{"formula": "CrMoCN", "sg": "P-6m2", "case": "neutral N self-interstitial, 32-atom simulation cell", "xc": "PBEsol", "largest displacement of a host atom [Å]": 0.523}
{"formula": "HfTaNbC₃", "sg": "P3m1", "case": "neutral C self-interstitial, 24-atom simulation cell", "xc": "PBE", "largest displacement of a host atom [Å]": 0.333}
{"formula": "KCaCO3F", "sg": "P-6m2", "case": "neutral Ca vacancy, 28-atom cell", "xc": "r2SCAN", "largest displacement of a host atom [Å]": 0.294}
{"formula": "PtGe2", "sg": "Pnnm", "case": "neutral Pt interstitial, 24-atom cell", "xc": "PBEsol", "largest displacement of a host atom [Å]": 0.594}
{"formula": "Mg2STe", "sg": "P3m1", "case": "neutral Te interstitial, 32-atom cell", "xc": "PBEsol", "largest displacement of a host atom [Å]": 0.898}
{"formula": "Zn4GeSiO8", "sg": "I-4", "case": "neutral O vacancy (next to 1 Si), 28-atom cell", "xc": "PBEsol", "largest displacement of a host atom [Å]": 0.352}
{"formula": "grattarolaite (Fe₃PO₇)", "sg": "R3m", "case": "neutral O vacancy defect (2-fold site), 33-atom simulation cell", "xc": "PBEsol", "remark": "not the ground state", "largest displacement of a host atom [Å]": 0.221}
{"formula": "Re₂AlB₂", "sg": "Cmmm", "case": "neutral B vacancy defect, 25-atom simulation cell", "xc": "LDA", "largest displacement of a host atom [Å]": 0.105}
{"formula": "TaWMo2N4", "sg": "P3m1", "case": "neutral C interstitial, 32-atom cell", "xc": "PBEsol", "largest displacement of a host atom [Å]": 0.797}
{"formula": "B20 CoSi", "sg": "P2₁3", "case": "neutral Si vacancy defect, 32-atom simulation cell", "xc": "r2SCAN", "largest displacement of a host atom [Å]": 0.080}
{"formula": "ScCu₂InO₄", "sg": "P-3m1", "case": "neutral Sc self-interstitial, 32-atom simulation cell", "xc": "LDA", "largest displacement of a host atom [Å]": 0.823}
{"formula": "PdTaNbS₆", "sg": "Cm", "case": "neutral Pd self-interstitial, 27-atom simulation cell", "xc": "PBE+D3(BJ)", "largest displacement of a host atom [Å]": 0.109}